Computed values

According to HSE06+D3, HfPtSSe$_{3}$ (#156) has a lowest optical phonon frequency at Γ (imaginary shown as negative) of 19.02 1/cm.
At the r2SCAN+D3(BJ) level, KLaO$_{6}$Sn$_{2}$ (#44) shows a lowest optical phonon frequency at Γ (imaginary shown as negative) of -79.22 1/cm, a mean electronic dielectric constant ε$_{∞}$ of 4.218 and a directionally averaged long-wavelength refractive index of 2.054.
At the DFT (LDA) level, AgC$_{2}$Na (#123) shows a lowest optical phonon frequency at Γ (imaginary shown as negative) of 100.2 1/cm.
According to DFT (PBEsol), CaF$_{6}$LaNa (#143) (-2% biaxial strain in the (0001) plane) has a lowest optical phonon frequency at Γ (imaginary shown as negative) of 96.33 1/cm, a mean electronic dielectric constant ε$_{∞}$ of 2.524, a directionally averaged long-wavelength refractive index of 1.589 and a birefringence (n$_{e}$ − n$_{o}$) of 0.028.
According to DFT (PBEsol), CsLiSe (P4/nmm) has a lowest optical phonon frequency at Γ (imaginary shown as negative) of 55.60 1/cm, an average κ$_{L}$ at 300 K of 1.323 W/m·K, a phonon thermal conductivity perpendicular to the c-axis at 300 K of 1.609 W/m·K, a c-axis phonon thermal conductivity κ$_{ph}$ at T = 300 K of 0.752 W/m·K, a directionally averaged lattice thermal conductivity at 300 K without isotope scattering of 1.342 W/m·K and a mean electronic dielectric constant ε$_{∞}$ of 4.602.
At the hybrid DFT (HSE06) level, Al$_{3}$In$_{3}$P$_{2}$Sb$_{4}$ (#156) shows a lowest optical phonon frequency at Γ (imaginary shown as negative) of 29.45 1/cm.
According to DFT (PBEsol), HLiSe (#40) has a lowest optical phonon frequency at Γ (imaginary shown as negative) of 73.36 1/cm, a mean electronic dielectric constant ε$_{∞}$ of 3.696 and a directionally averaged long-wavelength refractive index of 1.922.
According to PET-OMAD-S (machine-learned potential), NbTiVW (#216) (-0.75% biaxial strain in the (001) plane) has a lowest optical phonon frequency at Γ (imaginary shown as negative) of 147.4 1/cm.